Crystal & Space group & Case & Method & Result \\
\hline
ordered Sn1.5Ge1.5As4 & R-3m, no. 166 & - & GGA-PBE & DOS within ~0.4 eV of E_F 0.593 states/eV per atom \\
Br10K3ORe2 & I4/mmm, no. 139 & - & LAK & DOS within ~0.4 eV of E_F 0.222 states/eV per atom; electron spin polarization in an energy window around E_F -53.50 %; highest spin moment of any atom 1.359 Bohr magnetons \\
ordered CuS0.5Se0.5 & P3m1, no. 156 & (0001)-plane biaxial strain: -1.5% & GGA-PBEsol & DOS within ~0.4 eV of E_F 0.322 states/eV per atom; energy relative to the unstrained structure 4.419 meV/atom; avg. in-plane stress (+ = tension) -2.462 GPa \\
Li2SrTa2Te7 & I4/mmm, no. 139 & - & GGA-PBE & DOS within ~0.4 eV of E_F 0.488 states/eV per atom \\